RPBE predicts that a single Hf adatom on Pd(100) (remark: the same calculation in r2SCAN+rVV10 missed its lab check on metal adatoms; the program warned about an electronic state; the slab's magnetism may be an artefact) has an E<sub>ads</sub> (vs. isolated atom, negative = bound) of -7.567 eV.